Computed values

We ran r2SCAN on HSE06 geometries on S_O in wurtzite zinc(II) oxide in P63mc (charge +1, spin 1/2, about C1 symmetry, nucleus: Zn with 3 O at 1.93 to 1.94 Å and 1 S at 2.28 Å, 2.28 Å from the atom with the most spin, the higher in isotropic coupling's size of 2 such) (remark: this charge is never the stable one; not fully relaxed; probably depends on the cell's size; sensitive to the k-mesh; the isotropic part lacks core polarization) and found that its isotropic hyperfine coupling constant of ⁶⁷Zn is -9.42 MHz and its axial component (A∥ − A_iso)/2 of the ⁶⁷Zn hyperfine tensor is 1.78 MHz.

When the Mg_Al–Zn_Al complex in alpha-aluminium oxide in R-3c (charge +1, spin 3/2, about C1 symmetry, nucleus: Zn with 5 O at 1.90 to 2.07 Å, part of the defect, 5.62 Å from the atom with the most spin) is calculated with DD-PBE0 on HSE06 geometries (remark: the isotropic part lacks core polarization), the isotropic hyperfine coupling constant of ⁶⁷Zn is -39.1 MHz and the axial component (A∥ − A_iso)/2 of the ⁶⁷Zn hyperfine tensor is -4.79 MHz.